DFT results

r2SCAN+SOC gives hole transport in SrNiC2 [Amm2] (remark: The undoped crystal's own electrons and holes change the coefficient by 10 μV/K or more up to 10¹⁹ per cm³ at 300 K, up to 10²⁰ at 600 K and up to 10²¹ at 900 K, and the second set's often at heavier doping and lower temperature too. Those values, of which some even have their sign reversed, hang on the gap, and on giving electrons and holes the same relaxation time. r2SCAN usually makes a gap too narrow. HSE06 gives these bands a gap of 0.51 eV) a thermopower S with 1e+18 carriers/cm³ at 300 K of 0 μV/K, a thermopower S with 1e+19 carriers/cm³ at 300 K of 205 μV/K, a thermopower S with 1e+20 carriers/cm³ at 300 K of 168 μV/K and a thermopower S with 1e+21 carriers/cm³ at 300 K of 68 μV/K.